Computed values

We ran LDA (VWN) on an ultrathin sheet of rhombohedral In2TeSe (R3m) (thickness of 2 layers) and found that its calculated direct band gap is 0.770 eV.